Computed values

We ran r2SCAN+rVV10 on Co2Sn3Pb in Fmm2 (using the Rh2Sn3Pb cell parameters) and found that its near-Fermi-level density of states (DOS, window half-width ≈ 0.2 eV) is 0.613 states/eV per atom.
We ran r2SCAN on hexagonal Ni3Sn (uniaxial strain ε = +1% along [0001]) and found that its near-Fermi-level density of states (DOS, window half-width ≈ 0.2 eV) is 0.588 states/eV per atom, its energy relative to the unstrained structure is 0.982 meV/atom and its axial stress under uniaxial loading (tensile positive) is 2.543 GPa.
When B2 IrAl in Pm-3m (at 12 GPa) is calculated with WC, the near-Fermi-level density of states (DOS, window half-width ≈ 0.2 eV) is 0.265 states/eV per atom and the average band velocity magnitude at E_F is 4.522 10⁵ m/s.
When Nb8Mn in I4/mmm is calculated with AM05, the near-Fermi-level density of states (DOS, window half-width ≈ 0.2 eV) is 1.201 states/eV per atom.
When Pt2NiAgAl6 in P3m1 is calculated with optPBE-vdW, the near-Fermi-level density of states (DOS, window half-width ≈ 0.2 eV) is 0.202 states/eV per atom.
We ran SOGGA11 on V2Co3Pt in C2 and found that its near-Fermi-level density of states (DOS, window half-width ≈ 0.2 eV) is 1.483 states/eV per atom, its spin polarisation in the vicinity of the Fermi level is -36.04 % and its maximum atom-resolved spin moment is 0.907 Bohr magnetons.
When LiSr2RuO6 in I4/m is calculated with HSE06, the near-Fermi-level density of states (DOS, window half-width ≈ 0.2 eV) is 0.240 states/eV per atom, the spin polarisation in the vicinity of the Fermi level is 100 % and the maximum atom-resolved spin moment is 0.639 Bohr magnetons.
When Co2IrNi3Ga2 in P-4m2 is calculated with LDA, the near-Fermi-level density of states (DOS, window half-width ≈ 0.2 eV) is 0.853 states/eV per atom, the spin polarisation in the vicinity of the Fermi level is -35.09 %, the G_H is 89.30 GPa, the VRH Young's modulus is 238.3 GPa, the C11 is 315.1 GPa and the C12 is 190.7 GPa.
When W (uniaxial strain ∥ [110]: -1.5%, transverse dimensions constant) is calculated with LDA, the near-Fermi-level density of states (DOS, window half-width ≈ 0.2 eV) is 0.464 states/eV per atom, the average band velocity magnitude at E_F is 8.440 10⁵ m/s, the energy relative to the unstrained structure is 6.259 meV/atom and the axial stress under uniaxial loading (tensile positive) is -8.516 GPa.
We ran PBEsol on Sc2SiSe in R-3m (uniaxial strain ε = +1.5% along [11-20]) and found that its near-Fermi-level density of states (DOS, window half-width ≈ 0.2 eV) is 0.271 states/eV per atom, its average band velocity magnitude at E_F is 4.828 10⁵ m/s, its energy relative to the unstrained structure is 1.081 meV/atom and its axial stress under uniaxial loading (tensile positive) is 1.238 GPa.
When Ni2PdCuSn4 in P-3m1 is calculated with r2SCAN, the near-Fermi-level density of states (DOS, window half-width ≈ 0.2 eV) is 0.470 states/eV per atom, the G_H is 46.00 GPa, the VRH Young's modulus is 121.7 GPa, the C11 is 157.8 GPa, the C12 is 92.92 GPa and the C13 is 90.48 GPa.
We ran rev-vdW-DF2 on Sb2AsS2 in C2/m and found that its near-Fermi-level density of states (DOS, window half-width ≈ 0.2 eV) is 0.019 states/eV per atom.
When Ir4Ni5Pt in Amm2 is calculated with SOGGA11, the near-Fermi-level density of states (DOS, window half-width ≈ 0.2 eV) is 1.529 states/eV per atom and the maximum atom-resolved spin moment is 0.000 Bohr magnetons.
When HgMnTe2 in P3m1 is calculated with vdW-DF2 (remark: not the ground state), the near-Fermi-level density of states (DOS, window half-width ≈ 0.2 eV) is 0.170 states/eV per atom, the average band velocity magnitude at E_F is 2.232 10⁵ m/s, the spin polarisation in the vicinity of the Fermi level is -25.88 % and the maximum atom-resolved spin moment is 4.242 Bohr magnetons.
We ran N12 on Ta4ZrC4 in I4/m and found that its near-Fermi-level density of states (DOS, window half-width ≈ 0.2 eV) is 0.420 states/eV per atom.
When VCr7 in I4/mmm is calculated with PBEsol, the near-Fermi-level density of states (DOS, window half-width ≈ 0.2 eV) is 0.599 states/eV per atom, the G_H is 126.0 GPa, the VRH Young's modulus is 327.5 GPa, the C11 is 429.7 GPa, the C12 is 241.0 GPa and the C13 is 147.6 GPa.
When PdNiSb4 in P4/mmm is calculated with vdW-DF2, the near-Fermi-level density of states (DOS, window half-width ≈ 0.2 eV) is 0.336 states/eV per atom.
We ran r2SCAN on Ir3Co4Rh in P4mm and found that its near-Fermi-level density of states (DOS, window half-width ≈ 0.2 eV) is 1.049 states/eV per atom, its spin polarisation in the vicinity of the Fermi level is -35.46 % and its maximum atom-resolved spin moment is 2.034 Bohr magnetons.
We ran HSE06 on BaBi2 in Cmcm and found that its near-Fermi-level density of states (DOS, window half-width ≈ 0.2 eV) is 0.224 states/eV per atom and its ΔE (vs. P21/m phase) is 43.49 meV/atom.
When Ti2Se3 in R-3m (uniaxial strain ε = +2% along [11-20]) is calculated with LDA, the near-Fermi-level density of states (DOS, window half-width ≈ 0.2 eV) is 0.869 states/eV per atom.
When Mn4IrRhSi2 in P-4m2 is calculated with PBEsol, the near-Fermi-level density of states (DOS, window half-width ≈ 0.2 eV) is 0.683 states/eV per atom, the spin polarisation in the vicinity of the Fermi level is 97.90 % and the maximum atom-resolved spin moment is 2.875 Bohr magnetons.
When InAl4N2P3 in I-4m2 is calculated with LDA, the near-Fermi-level density of states (DOS, window half-width ≈ 0.2 eV) is 0.094 states/eV per atom.
When GeSnC in P-3m1 is calculated with LDA, the near-Fermi-level density of states (DOS, window half-width ≈ 0.2 eV) is 0.142 states/eV per atom.
When La6CoSn2 in P-62m (ε_biax = +1.5% in the (0001) plane) is calculated with LDA, the near-Fermi-level density of states (DOS, window half-width ≈ 0.2 eV) is 1.363 states/eV per atom.